First-principles data

When BaMg3O14P4 (P2_1/c) is calculated with r²SCAN, the isochoric specific heat at 298 K is 0.636 J/(g K).
When HgAl2S4 (I-4) is calculated with r²SCAN, the isochoric specific heat at 298 K is 0.394 J/(g K).
We ran r²SCAN on Ag4O4STe (P2_13) and found that its isochoric specific heat at 298 K is 0.307 J/(g K).
We ran r²SCAN on the barium magnesium titanium nitride BaMg3TiN4 (Cm) and found that its isochoric specific heat at 298 K is 0.542 J/(g K).
When Fe2O5P (C2/c) is calculated with r²SCAN+U, the isochoric specific heat at 298 K is 0.627 J/(g K).
When the calcium magnesium sulfide Ca3MgS4 (P4/mmm) is calculated with r²SCAN, the isochoric specific heat at 298 K is 0.672 J/(g K).
We ran r²SCAN+U on CoTi4(PO4)6 (R-3) and found that its isochoric specific heat at 298 K is 0.683 J/(g K).
We ran r²SCAN+rVV10 on AgHgIS (Pmma) and found that its isochoric specific heat at 298 K is 0.204 J/(g K).
We ran r²SCAN on Ag2GeS2Se2Sr (C2) and found that its isochoric specific heat at 298 K is 0.315 J/(g K).
We ran r²SCAN on apatite-type Ba2FLa3O12Si3 and found that its isochoric specific heat at 298 K is 0.396 J/(g K).
When the potassium iron fluoride K2FeF4 (I4/mmm) is calculated with r²SCAN+U, the isochoric specific heat at 298 K is 0.757 J/(g K).
We ran r²SCAN on MgScGaO4 (Imma) and found that its isochoric specific heat at 298 K is 0.637 J/(g K).
When zinc-blende MgSe is calculated with r²SCAN+rVV10, the isochoric specific heat at 298 K is 0.443 J/(g K).
We ran r²SCAN+rVV10 on the potassium bismuth indium iodide K2BiInI6 (R3) and found that its isochoric specific heat at 298 K is 0.212 J/(g K).
When the barium terbium silver sulfide BaTbAgS3 (C2/m) is calculated with r²SCAN+rVV10, the isochoric specific heat at 298 K is 0.283 J/(g K).
When the magnesium zinc selenide Mg3ZnSe4 (P-43m) is calculated with r²SCAN+rVV10, the isochoric specific heat at 298 K is 0.406 J/(g K).
We ran r²SCAN on O4SeSiSm2 (Pbcm) and found that its isochoric specific heat at 298 K is 0.320 J/(g K).
When the thallium thulium telluride TlTmTe2 (R-3m) is calculated with r²SCAN+rVV10, the isochoric specific heat at 298 K is 0.156 J/(g K).
We ran r²SCAN on Rb2Zr3OF12 (R-3m) and found that its isochoric specific heat at 298 K is 0.547 J/(g K).
We ran r²SCAN on half-Heusler TiIrAs (F-43m) and found that its isochoric specific heat at 298 K is 0.218 J/(g K).
We ran r²SCAN+U on ZnMnTi(PO4)3 (Cc) and found that its isochoric specific heat at 298 K is 0.650 J/(g K).
When chalcopyrite AsGa2Sb is calculated with r²SCAN+rVV10, the isochoric specific heat at 298 K is 0.279 J/(g K).
We ran r²SCAN+rVV10 on monoclinic Cl6K2Te and found that its isochoric specific heat at 298 K is 0.514 J/(g K).
When BaFGaO4Sr2 (I4/mcm) is calculated with r²SCAN, the isochoric specific heat at 298 K is 0.412 J/(g K).